Simulation summary

A neutral scandium antisite on the aluminum site (site 1 of 2) in Sc2InAl2N5 in #44 (50-site supercell, all Δμ = 0 relative to the elemental phases) was studied in r²SCAN+D3(BJ), where its formation energy equals -1.53 eV.
Within HSE06, a neutral bromine-site vacancy (site 1 of 3) in Rb3Mn2Br7 in #139 (24-site supercell, all Δμ = 0 relative to the elemental phases) (remark: not the ground state; doubtful: it includes the strain energy of another functional's geometry) is found to have a formation energy of 3.74 eV.
A neutral selenium antisite on the tellurium site (site 1 of 3) in a sheet of InGa5Te3Se3 (36-site supercell, all Δμ = 0 relative to the elemental phases) was studied in PET-OMat-S+D3(BJ) (machine-learned potential), where its formation energy equals -0.52 eV.
Within r²SCAN+SOC, a neutral lead antisite on the sulfur site in Ta3PbS6 in #193 (40-site supercell, all Δμ = 0 relative to the elemental phases) (remark: doubtful: it includes the strain energy of another functional's geometry) is found to have a formation energy of 3.51 eV.
Within HSE06, neutral oxygen at an interstitial site in NbGaF6 in #149 (24-site supercell, all Δμ = 0 relative to the elemental phases) (remark: doubtful: it includes the strain energy of another functional's geometry) is found to have a formation energy of -2.32 eV.
Within PET-OMAD-S (machine-learned potential), a neutral platinum-site vacancy (site 3 of 3) in Ca2MgPt4Al3 in #115 (40-site supercell, all Δμ = 0 relative to the elemental phases) is found to have a formation energy of 2.54 eV.
Within LDA, a neutral tellurium-site vacancy (5-fold site) in Sc4AsTe4 in #12 (27-site supercell, all Δμ = 0 relative to the elemental phases) (remark: doubtful: it includes the strain energy of another functional's geometry) is found to have a formation energy of 3.80 eV.
Within r²SCAN, a neutral Ga vacancy (next to 1 As and 3 P) in In3Ga4P4As3 in R3m (42-atom cell, from the pure elements) (remark: doubtful) is found to have a formation energy of 4.32 eV.
Within HSE06, a neutral calcium-site vacancy in Ca2MgCu2 in #164 (30-site supercell, all Δμ = 0 relative to the elemental phases) (remark: doubtful: it includes the strain energy of another functional's geometry) is found to have a formation energy of 1.60 eV.
A neutral Ga vacancy (4-fold site) in ScInGa2O6 in Cm (30-atom cell, from the pure elements) was studied in PBEsol, where its formation energy equals 9.35 eV.
Within PBEsol, a neutral native carbon interstitial in Ge6C in #160 (42-atom simulation cell, C-rich chemical potentials) is found to have a formation energy of 1.11 eV.
Within r²SCAN+D4, a neutral cadmium-site vacancy in CdZnS2 in #115 (32-site supercell, all Δμ = 0 relative to the elemental phases) is found to have a formation energy of 4.34 eV.
Within vdW-DF3-opt2, a neutral strontium-site vacancy in KSrBr3 in #148 (30-site supercell, all Δμ = 0 relative to the elemental phases) (remark: doubtful: it includes the strain energy of another functional's geometry) is found to have a formation energy of 7.76 eV.
A neutral oxygen-site vacancy in Sr2FeNiO6 in #225 (40-site supercell, all Δμ = 0 relative to the elemental phases) was studied in PBEsol (remark: doubtful), where its formation energy equals 0.61 eV.
A neutral Mg-on-Sn antisite (site 3 of 3) in MgLa2Pt3Sn4 in P-4m2 (30-atom cell, from the pure elements) was studied in SevenNet-0 (machine-learned potential), where its formation energy equals 0.73 eV.
A neutral iodine antisite on the bromine site in Cs2SnBr4I2 in #139 (36-site supercell, all Δμ = 0 relative to the elemental phases) was studied in HSE06 (remark: doubtful: it includes the strain energy of another functional's geometry), where its formation energy equals 0.53 eV.
Within PBEsol, a neutral silver-site vacancy (14-fold site) in Sc5Ag4Al in #123 (40-site supercell, all Δμ = 0 relative to the elemental phases) is found to have a formation energy of 1.56 eV.
Within BEEF-vdW, a neutral Ni vacancy (next to 3 Ag and 8 In) in PdNi2Ag3In9 in P3m1 (45-atom cell, from the pure elements) (remark: doubtful: it includes the strain energy of another functional's geometry) is found to have a formation energy of 0.39 eV.
Within r²SCAN, a neutral lead-site vacancy (site 1 of 6) in Pb8Se3Te5 in #25 (32-site supercell, all Δμ = 0 relative to the elemental phases) is found to have a formation energy of 2.26 eV.
A neutral Ga vacancy in Mg4Au3Ga in P4/mmm (32-atom cell, from the pure elements) was studied in r²SCAN (remark: doubtful), where its formation energy equals -0.08 eV.
A neutral Ag vacancy in Au7Ag2 in P-31m (27-atom cell, Au-rich) was studied in r²SCAN+SOC (remark: doubtful: it includes the strain energy of another functional's geometry), where its formation energy equals 0.59 eV.
A neutral In-on-Al antisite in InGaAlN3 in P63mc (48-atom cell, from the pure elements) was studied in r²SCAN+D3(BJ), where its formation energy equals 2.98 eV.
Within HSE06, a neutral selenium-site vacancy (site 3 of 3) in Pb4SSe3 in #11 (32-site supercell, all Δμ = 0 relative to the elemental phases) is found to have a formation energy of 2.33 eV.
A neutral zirconium-site vacancy (14-fold site) in Zr3GaO in #63 (30-site supercell, all Δμ = 0 relative to the elemental phases) was studied in BEEF-vdW (remark: doubtful: it includes the strain energy of another functional's geometry), where its formation energy equals 2.30 eV.
Within PBEsol, a neutral Se vacancy (site 5 of 5) in a sheet of TiSn4Se10 (30-atom cell, from the pure elements) is found to have a formation energy of 0.98 eV.
Within LDA, a neutral Sn vacancy (site 1 of 2) in AgSn2Sb3 in Cc (36-atom cell, from the pure elements) (remark: doubtful: it includes the strain energy of another functional's geometry) is found to have a formation energy of 1.34 eV.
A neutral aluminum antisite on the titanium site (next to 3 Al, 3 Ni, 5 Ru and 3 Ti) in Ti2Ru2NiAl in #156 (36-site supercell, all Δμ = 0 relative to the elemental phases) was studied in HSE06 (remark: doubtful: it includes the strain energy of another functional's geometry), where its formation energy equals -0.60 eV.
A neutral titanium-site vacancy in TiAl2Cl8 in #15 (44-site supercell, all Δμ = 0 relative to the elemental phases) was studied in vdW-DF2 (remark: doubtful: it includes the strain energy of another functional's geometry), where its formation energy equals 1.56 eV.
A neutral Sc vacancy (next to 6 Ag, 2 Cu and 6 Sc) in Sc6Ag5Cu in Immm (24-atom cell, from the pure elements) was studied in MACE-MPA-0 (machine-learned potential), where its formation energy equals 1.48 eV.
A neutral Mg vacancy in Mg2NiCu3 in R-3m (24-atom cell, from the pure elements) was studied in rMS-RPBEl (remark: doubtful: it includes the strain energy of another functional's geometry), where its formation energy equals 1.87 eV.
Within PBEsol, a neutral Ru interstitial in La8RuIrPt2 in P2/m (24-atom cell, from the pure elements) is found to have a formation energy of -0.38 eV.
A neutral gallium-site vacancy (site 1 of 4) in Ga4Se3S in #31 (32-site supercell, all Δμ = 0 relative to the elemental phases) was studied in PBEsol+D3 (remark: doubtful: it includes the strain energy of another functional's geometry), where its formation energy equals 2.55 eV.